Simulation summary

DD-r2SCAN run on monoclinic zirconium dioxide [P21/c], interstitial N atom (N_i), spin magnetic moments of 1 and 0 μB in charge states +4 and +3, respectively, metastable in charge state +3 (remark: one charge is never the lowest (negative U); the host also self-traps holes; such barriers missed their lab check, and real ones can be far lower) finished: classical hole-capture energy barrier from the crossing of the configuration-coordinate curves, initial charge +3 = 0.05 eV, non-radiative hole-capture barrier by Marcus theory, starting from charge state +3 = 0.05 eV
DD-r2SCAN run on cubic indium(III) phosphide [F-43m], Rh replacing In (Rh_In), net magnetization 2 μB (q = 0), 3 μB (q = -1) (remark: the spin is unsure; from an extrapolated curve; such barriers missed their lab check, and real ones can be far lower) finished: classical hole-capture energy barrier from the crossing of the configuration-coordinate curves, initial charge -1 = 0.68 eV
HISS run on monoclinic hafnia, Ti–N defect pair (Ti_Hf–N_i), spin magnetic moments of 1 and 0 μB in charge states -2 and -3, respectively, metastable in charge state -2 (remark: one charge is never the lowest (negative U); the same atoms are lower as another defect; the host also self-traps holes; from an extrapolated curve; such barriers missed their lab check, and real ones can be far lower) finished: classical hole-capture energy barrier from the crossing of the configuration-coordinate curves, initial charge -3 = 0.46 eV
r²SCAN run on 2H-tungsten disulphide, W-site vacancy (V_W), net magnetization 0 μB (q = 0), 1 μB (q = -1) (remark: from an extrapolated curve; such barriers missed their lab check, and real ones can be far lower) finished: classical hole-capture energy barrier from the crossing of the configuration-coordinate curves, initial charge -1 = 0.01 eV